First-principles data

Q: What does RPBE on rescaled r²SCAN geometries give for an unsupported (010) film with a thickness of 0.67 nm, made of orthorhombic nickel monosilicide in Pnma (4 atomic layers, with 3.5 Cl atoms/nm² adsorbed in an ordered layer on the top face) (remark: this method missed its lab check on elements' work functions)?
A: The work function Φ averaged over both faces is 4.86 eV.

Q: What does RPBE//r²SCAN+rVV10 give for F-covered Nb(110) at a coverage of 6.5 F atoms/nm², starting from the clean surface (0.92 nm² cell) (remark: r2SCAN+rVV10 missed its lab check on level shifts)?
A: The work function is 4.25 eV and the Φ(modified) − Φ(unmodified) is -0.14 eV.

Task: estimate the RPBE//r²SCAN+rVV10 result for Br-covered Pd(111) at a coverage of 1.3 Br atoms/nm², starting from the clean surface (0.79 nm² cell) (remark: its electronic state is in doubt; r2SCAN+rVV10 missed its lab check on level shifts; r2SCAN+rVV10's magnetism here may be an artefact).
Answer: work function 5.00 eV and Φ(modified) − Φ(unmodified) -0.03 eV

Task: estimate the RPBE on rescaled r²SCAN geometries result for an unsupported (110) film with a thickness of 2.94 nm, made of tetragonal molybdenum disilicide in I4/mmm (13 atomic layers, with 5.6 H atoms/nm² adsorbed in an ordered layer on the top face) (remark: this method missed its lab check on elements' work functions).
Answer: work function Φ averaged over both faces 4.71 eV

Task: estimate the rev-vdW-DF2//r²SCAN+rVV10 result for H-covered Ir(111) at a coverage of 15.7 H atoms/nm², starting from the clean surface (0.76 nm² cell) (remark: r2SCAN+rVV10 missed its lab check on level shifts).
Answer: work function 5.56 eV and Φ(modified) − Φ(unmodified) -0.20 eV

Q: What does DFT (r2SCAN) give for a free-standing 2.98 nm thick (100) film of ZrN in Fm-3m (13 atomic layers) (remark: this method missed its lab check on elements' work functions)?
A: The work function is 2.13 eV.

Task: estimate the PBEsol on rescaled r²SCAN geometries result for an unsupported (111) film with a thickness of 3.07 nm, made of cubic scandium trialuminide in Pm-3m (13 atomic layers, with 3.5 F atoms/nm² adsorbed in an ordered layer on the top face) (remark: this method missed its lab check on elements' work functions).
Answer: work function Φ averaged over both faces 4.36 eV

Task: estimate the PBEsol on rescaled r²SCAN geometries result for an isolated [100] nanowire with a diameter of 1.01 nm, made of tetragonal titanium aluminide in P4/mmm (indices of the four-atom cell, 20 atoms per repeat, as Al10Ti10) (remark: this method missed its lab check on elements' work functions).
Answer: work function 3.57 eV